Simulation summary

| formula | symmetry | method | magnetic moment per atom [μB per atom] |
|---|---|---|---|
| hexagonal Pt$_6$SbAsTe$_2$ | P$\bar{6}$m2 | r2SCAN+D4 | 0.00 |
| rhombohedral Mg$_2$MnIrO$_6$ | R3 | r2SCAN | 0.20 |
| cubic TiTc$_2$Ga | Fm$\bar{3}$m | PBEsol | 0.00 |
| WMoSe3S | P3m1 | rev-vdW-DF2 | 0.00 |
| orthorhombic Y$_5$Bi$_2$O$_6$F$_9$ | Aem2 | r2SCAN | 0.00 |
| tetragonal CuCd$_2$InSe$_4$ | I$\bar{4}$2m | r2SCAN+rVV10 | 0.00 |
| CsCl-type AgCd | - | r2SCAN+rVV10 | 0.00 |
| Li2MgTiO4 | C2/m | r2SCAN+U | 0.00 |
| monoclinic ZnGa$_2$Te$_2$Se$_2$ | C2 | r2SCAN+rVV10 | 0.00 |
| cubic Sc$_8$Co$_7$Rh | Pm$\bar{3}$m | LDA | 0.00 |
| Os15PdSi16 | R3 | r2SCAN | 0.00 |
| tetragonal Pt$_2$ZrO$_6$ | P4$_2$/mnm | r2SCAN | 0.00 |
| Ir3Si5 | P-4n2 | PBEsol | 0.00 |
| monoclinic Si$_2$TeS$_3$ | P2$_1$/c | r2SCAN+rVV10 | 0.00 |
| rhombohedral PbSn$_2$As$_2$ | R$\bar{3}$m | optB86b-vdW | 0.00 |
| orthorhombic Pd$_2$BeB | Amm2 | PBEsol | 0.00 |